## Mn2FeRhSi (P21)
r2SCAN results
bulk modulus B_0: 148 GPa

## Li8NbSe6 (R-3)
r2SCAN results
bulk modulus B_0: 41 GPa